{"formula": "lithium chloride LiCl", "case": "thin film exposing the (10-10) face, about 14 Å thick, with F for the outermost Cl", "xc": "GGA-PBE", "mean distance to the nearest neighbour [Å]": 2.184, "height between the outermost atoms [Å]": 9.977, "distance from a replaced site to the nearest atom of the rest of the film [Å]": 1.774}
{"formula": "ZrNbN2", "sg": "P-6m2", "case": "(11-20) surface, 4.6 Å film", "xc": "GGA-PBE", "mean distance to the nearest neighbour [Å]": 2.047, "distance between the film's outermost nuclei [Å]": 3.008, "shortest distance between two atoms [Å]": 1.981}
{"formula": "orthorhombic ordered Zr0.25Ti0.75O2(0 1 0) slab", "sg": "Cmmm", "case": "10.0 Å film", "xc": "GGA-PBE", "mean distance to the nearest neighbour [Å]": 1.924, "distance between the film's outermost nuclei [Å]": 9.087, "shortest distance between two atoms [Å]": 1.841}
{"formula": "monoclinic ordered PtS0.5Se1.5", "sg": "Pm", "case": "2D form, 2 layers", "xc": "rev-vdW-DF2", "mean distance to the nearest neighbour [Å]": 2.470, "height between the outermost atoms [Å]": 7.861, "mean spacing of the layers [Å]": 5.139}
{"formula": "tetragonal potassium nickel iron arsenide KNiFeAs2(1 0 0) slab", "sg": "I-4m2", "case": "5.7 Å film", "xc": "GGA-PBE", "remark": "doubtful", "mean distance to the nearest neighbour [Å]": 2.513, "distance between the film's outermost nuclei [Å]": 4.382, "shortest distance between two atoms [Å]": 2.249}
{"formula": "monoclinic Se3 Te1 Ti1 Zr1", "sg": "Pm", "case": "2D form, 3 layers", "xc": "PBE+D3(BJ)", "mean distance to the nearest neighbour [Å]": 2.620, "height between the outermost atoms [Å]": 15.90, "mean spacing of the layers [Å]": 6.193}
{"formula": "monoclinic sodium silver chloride Na3Ag2Cl5(1 0 0) slab", "sg": "C2/m", "case": "5.7 Å film", "xc": "GGA-PBE", "mean distance to the nearest neighbour [Å]": 2.523, "distance between the film's outermost nuclei [Å]": 3.843, "shortest distance between two atoms [Å]": 2.461}
{"formula": "palladium platinum telluride Pd3PtTe4", "case": "thin film exposing the (10-10) face, about 7 Å thick, with Se for the outermost Te", "xc": "GGA-PBEsol", "mean distance to the nearest neighbour [Å]": 2.660, "height between the outermost atoms [Å]": 5.320, "distance from a replaced site to the nearest atom of the rest of the film [Å]": 2.624}